Computed values

clean Si(001)-(2×1) surface, gain peak (mostly the antisymmetric Si-H stretch of SiH2 bonded to two Ge) in the infrared difference spectrum (after less before, reacting groups only, field normal to the surface, 20 cm-1 line width) of the step SiH2(g) → SiH2* (at neighbouring atoms of two dimers in one row (bare Ge and bare Ge)), cell area 2.4 nm² by r2SCAN+rVV10 (remark: not checked against measurements; this method's intensities are noisy on Si and Ge, and weak ones by twofold or more; the product may have lower forms) -> IR intensity gain per cell, expressed as a single line of equal peak height 31 km/mol
nonpolar layered hexagonal AlN with its layers kept flat and 16.7% of its cation sites taken by Sc in unbroken chains along c, fully relaxed Al40Sc8N48 supercell by HSE06 on r2SCAN+rVV10 geometries (remark: not checked against measurements) -> ΔEv relative to wurtzite (anion alignment) 1.39 eV, LUMO level relative to the wurtzite phase's LUMO, aligned at the anions -0.45 eV
polar orthorhombic (Pca21) Hf0.5Zr0.5O2 with Ga on 6.25% of the cation sites and compensating vacancies on 1.56% of the O sites, (111) film at -1% biaxial strain, one quasi-random Hf15Zr15Ga2O63 cell by r2SCAN+rVV10 -> effective coordination number of oxygen 3.3, average bond distance of O to its bonded neighbors 2.115 Å
Cl_W at the (211) twin boundary in C11b WSi2, lowest-energy site, one solute atom per 0.85 nm² by r²SCAN -> distance between the chlorine solute and its closest silicon neighbor 2.28 Å, distance between the chlorine solute and its closest tungsten neighbor 2.51 Å, V_Vor(Cl solute) 17.4 Å^3